{"formula": "AlCHf2", "sg": "R-3m", "xc": "r2SCAN", "CIELAB lightness L*": 75, "a* (CIELAB colour)": 0.00, "CIELAB b*": 2, "C* (CIELAB color)": 2}
{"formula": "Ta2V3Si4", "sg": "P21/c", "xc": "r2SCAN", "mean Bader effective charge QB of Ta [e]": 1.05, "mean Bader effective charge QB of V [e]": 0.84, "mean Bader effective charge QB of Si [e]": -1.15}
{"formula": "Zr3NiPt2Zn3", "sg": "P-62m", "xc": "r2SCAN", "K0 [GPa]": 154}
{"formula": "Co3Ni4V", "sg": "I4/mmm", "xc": "r2SCAN", "density of electronic states at εF [per eV per atom]": 0.69}
{"formula": "Cu(IO3)2", "sg": "P21", "xc": "r2SCAN", "band gap pressure coefficient [meV/GPa]": -49.0, "computed volumetric deformation potential of the energy gap [eV]": 1.45, "computed V(∂Eg^dir/∂V) [eV]": 1.37, "fractional change in magnetic moment per fractional change in volume": 0.04, "K [GPa]": 29.6}
{"formula": "C5H8O5Zn", "sg": "P2_1/c", "xc": "r2SCAN+rVV10", "elastic constant C46 [GPa]": -6.7}
{"formula": "Sc3Ni6Al2", "sg": "Im-3m", "xc": "r2SCAN", "K0 [GPa]": 124}
{"formula": "B2GeNi5", "sg": "I4/mcm", "xc": "r2SCAN", "Ni 3d partial density of states at the Fermi level per eV per Ni atom": 0.53, "Ge 4s partial density of states at the Fermi level per eV per Ge atom": 0.047, "Ge 4p partial density of states at the Fermi level per eV per Ge atom": 0.33, "B 2p partial density of states at the Fermi level per eV per B atom": 0.25}